Calculated properties

At the r2SCAN shifted to the HSE06 gap level, Sc6WO12 (R-3) shows a refractive index at long wavelengths of 2.12, an electronic permittivity of 4.51, a refractive index at 589 nm of 2.18, a birefringence at long wavelengths of 0.037, a birefringence at 589 nm of 0.038 and a Abbe number of 29.